With LDA on r²SCAN+rVV10 geometries, we obtain for a free-standing (001) film of 10 cation layers cut from rutile (P42/mnm) TiO2 (bare) (remark: not checked against measurements; these methods wrongly put other TiO2 phases below rutile) a formation energy from the bulk rutile polymorph (P42/mnm) of 416.6 meV per cation.